DFT results

With DFT (PBE), we obtain for BaCaHf₂O₆ in P4/mmm an electron band mass of 0.49 m_e. With DFT (PBEsol), we obtain for ordered Hf₀.₅Zr₀.₅S₂ in P2/m (-2% biaxial strain in the (100) plane) (remark: doubtful) an electron band mass of 0.42 m_e. When CdSe (P63mc) is measured, the electron mass is 0.13 m_e (wurtzite, 300 K). With DFT (PBE), we obtain for wurtzite cadmium selenide in P6₃mc an electron band mass of 0.06 m_e. With SCAN, we obtain for In₂GeSiO₇ in Cm (+3% biaxial strain in the (001) plane, other dimensions held) an electron band mass of 0.29 m_e. Calculations on Al₂InGaO₆ in R3 with SCAN yield an electron band mass of 0.31 m_e. Calculations on Zn₃SSe₂ in P3m1 (+0.5% uniaxial strain along [1-100]) with DFT (LDA) yield an electron band mass of 0.11 m_e. Calculations on Sc₃Ga₂Al₃N₈ in Cm with SCAN yield an electron band mass of 0.70 m_e. With DFT (PBE), we obtain for ordered Ge₀.₂₅Si₀.₇₅O₂ in P3 (at 1.5 GPa) an electron band mass of 0.71 m_e. Calculations on cuprous selenide in Pn3̄m with PBEsol+D3(BJ) yield an electron band mass of 0.28 m_e. Calculations on Sc₂GeSb₂Se₇ in P3̄m1 (+0.75% biaxial strain in the (0001) plane) with DFT (LDA) yield an electron band mass of 0.25 m_e. Calculations on HfGe₂SiO₈ in Pmmm (on the lattice of HfSn2SiO8) with mBJ yield an electron band mass of 0.29 m_e. Calculations on NaCuH2S2 in C2 with DFT (PBEsol) yield an electron band mass of 0.57 m_e. Calculations on Cs₂PtC₂ in P3̄m1 (+3% uniaxial strain along [0001]) with DFT (PBEsol) yield an electron band mass of 0.38 m_e. Calculations on ScBi₂FeO₆ in R3 with DFT (PBEsol) (remark: doubtful) yield an electron band mass of 3.40 m_e. Calculations on ordered Ge₀.₁₂₅Si₀.₈₇₅C in P3m1 (-1% uniaxial strain along [0001]) with GFN1-xTB (tight binding) yield an electron band mass of 0.60 m_e. Calculations on ordered In₀.₅Ga₀.₅N in Cm (+1.6% uniaxial strain along [100], other dimensions held) with GLLB-SC yield an electron band mass of 0.08 m_e. Calculations on rutile germanium oxide (+1.6% uniaxial strain along [100], other dimensions held) with WC yield an electron band mass of 0.18 m_e. Calculations on CsRbSiBrI₅ in Imm2 (+2.4% biaxial strain in the (001) plane, other dimensions held) with GLLB-SC yield an electron band mass of 0.42 m_e. With GFN1-xTB (tight binding), we obtain for HfGeSi4N8 in Pm (-2.4% biaxial strain in the (001) plane) (remark: doubtful) an electron band mass of 3.82 m_e. With DFT (r2SCAN), we obtain for MgS in P63mc an electron band mass of 0.28 m_e. With vdW-DF-C09, we obtain for Rb₂Se₃ in Cmc2₁ an electron band mass of 0.53 m_e. With r2SCAN+D3(BJ), we obtain for ZrSeS in P3m1 an electron band mass of 0.66 m_e. Calculations on CdInAlO₄ in R3m with DFT (PBEsol) yield an electron band mass of 0.21 m_e. With DFT (PBEsol), we obtain for calcium thiogallate in Cccm (-1.5% uniaxial strain along [100]) an electron band mass of 0.44 m_e.